Simulation summary

Calculations on GaAs covered by Hf0.3Si0.7O2 with r2SCAN with hybrid band edges (remark: a learned potential made the glass; this method failed its lab check) yield a ΔEc (Hf0.3Si0.7O2 minus GaAs) of 3.045 eV and a ΔEv (barrier for holes from GaAs into Hf0.3Si0.7O2) of 4.17 eV. Calculations on Rh2Ge on GaN(10-10) with r2SCAN with HSE06 band edges (remark: this method failed its lab check) yield an electron injection barrier of 1.43 eV and a hole injection barrier of 1.72 eV. With r2SCAN+rVV10 with HSE06 band edges, we obtain for CaO2H2(0001) (P-3m1) contacted by CoSi(111) (P213) (remark: this method failed a lab check: a barrier's change between two metals on one substrate) an electron injection barrier of 0.98 eV and a hole injection barrier of 5.16 eV. With r2SCAN with HSE06 band edges, we obtain for Gd5Si3 on Si(111), with segregated Mg (remark: this method failed its lab check; 4f levels left out) an electron injection barrier of 0.27 eV and a hole injection barrier of 0.85 eV. With r2SCAN+rVV10 with HSE06 band edges, we obtain for ZrCl2(0001) (R3m) contacted by Sr(0001) (P63/mmc) (remark: this method failed a lab check: a barrier's change between two metals on one substrate) an electron injection barrier of 0.51 eV and a hole injection barrier of 0.86 eV. Calculations on NiO(100) (Fm-3m) contacted by Ni3Sn4(001) (C2/m) with r2SCAN+rVV10 with HSE06 band edges (remark: this method failed a lab check: a barrier's change between two metals on one substrate) yield an electron injection barrier of 1.96 eV and a hole injection barrier of 2.67 eV. Calculations on amorphous Al2Mg2O5 on Ga2AsP with r2SCAN with hybrid band edges (remark: a learned potential made the glass; this method failed its lab check) yield a ΔEc (Al2Mg2O5 minus Ga2AsP) of 1.411 eV and a ΔEv (barrier for holes from Ga2AsP into Al2Mg2O5) of 3.367 eV. With r2SCAN with HSE06 band edges, we obtain for AgZn on a 3C-SiC(110) substrate (remark: this method failed its lab check) an electron injection barrier of 0.84 eV and a hole injection barrier of 1.38 eV. With r2SCAN+rVV10 with HSE06 band edges, we obtain for LaAlO3(11-20) (R-3c) contacted by TiRu(110) (Pm-3m) (remark: this method failed a lab check: a barrier's change between two metals on one substrate) an electron injection barrier of 1.09 eV and a hole injection barrier of 4.15 eV. With r2SCAN+rVV10 with HSE06 band edges, we obtain for the NiAl(110)–ML WSi2N4 interface (remark: this method failed a lab check: a barrier's change between two contacts, against spectra) an electron injection barrier of 1.643 eV and a hole injection barrier of 1.051 eV. Calculations on CoSi2 on a CdTe(001) substrate with r2SCAN with HSE06 band edges (remark: this method failed a lab check: a barrier's change between two contacts on one III–V crystal; this method failed a lab check: a barrier's change between two nitrides or other such compounds on Si or Ge) yield an electron injection barrier of 0.68 eV and a hole injection barrier of 0.56 eV. With r2SCAN+rVV10 with HSE06 band edges, we obtain for Zn3Mo2O9(001) (P21/m) contacted by Ir2P(111) (Fm-3m) (remark: this method failed a lab check: a barrier's change between two metals on one substrate) an electron injection barrier of 1.84 eV and a hole injection barrier of 2.56 eV. With r2SCAN+rVV10 with HSE06 band edges, we obtain for Cmcm Y3Ge4(001) on P-3m1 MgO2H2(0001) (remark: this method failed a lab check: a barrier's change between two metals on one substrate) an electron injection barrier of 1.34 eV and a hole injection barrier of 5.20 eV. With r2SCAN+rVV10 with HSE06 band edges, we obtain for Cs2ZrCl6(110) (Fm-3m) contacted by YPt2(110) (Fd-3m) (remark: this method failed a lab check: a barrier's change between two metals on one substrate) an electron injection barrier of 0.34 eV and a hole injection barrier of 4.58 eV. With r2SCAN+rVV10 with HSE06 band edges, we obtain for a Zr(0001) coating on Sr-terminated orthorhombic perovskite-type SrZrO3(010) an electron injection barrier of 0.71 eV. With r2SCAN+rVV10 with HSE06 band edges, we obtain for a Rh(001) coating on Hf-terminated orthorhombic perovskite-type SrHfO3(101) an electron injection barrier of 3.06 eV.